hybrid DFT (HSE06) predicts that Ge on Hf's site in HfZrO4 (Pc) (net spin 1 μB at charge +1 and 0 μB at charge 0) (remark: the host also self-traps holes; such energies were too low in their lab check) has a vertical absorption energy for exciting a valence band electron to the defect at charge +1 of 2.22 eV. hybrid DFT (HSE06) predicts that the Mg_Hf–Vac_O center in m-HfO2 (3-fold Hf-coordinated O site, mean distance 2.08 Å, total magnetic moment 1 μB for q = +1 and 0 μB for q = 0) (remark: one charge is never the lowest (negative U); the host also self-traps holes; such energies were too low in their lab check) has a vertical absorption energy for exciting a valence band electron to the defect at charge +1 of 2.27 eV.